{"compound": "Li₂SiS₃", "space_group": "Cc, #9", "method": "SevenNet-0 (machine-learned potential)", "Debye temperature from elastic constants [K]": 308.2}
{"compound": "Au₂Ga", "space_group": "Pnma, #62", "method": "DFT-HSE06", "calculated band-gap energy [eV]": 0.00}